Calculated properties

Crystal	Symmetry	Case	Functional	Remark	Result
4H-SiC	P63mc	Mg on Si's site next to O on C's site, 4H polytype, charge -1, spin 1/2, on the hexagonal site of C and the quasi-cubic site of Si, about Cs symmetry, nucleus: C with 4 Si at 1.88 to 1.90 Å, 4.45 Å from the atom with the most spin	DD-PBE0 on HSE06 geometries	-	isotropic ¹³C hyperfine coupling a 28.4 MHz; axial ¹³C hyperfine coupling b (A∥ = a + 2b) 1.95 MHz; net spin on the atom (in its Voronoi cell) 0.022 electrons
diamond (C)	-	substitutional manganese, charge 0, spin 1/2, about D2d symmetry, nucleus: C with 4 C at 1.54 to 1.55 Å, 2.96 Å from the atom with the most spin, mean of 4 alike	r2SCAN on HSE06 geometries	in a test radical the isotropic part was over 25% off the all-electron value	isotropic ¹³C hyperfine coupling a -1.00 MHz; axial ¹³C hyperfine coupling b (A∥ = a + 2b) 0.86 MHz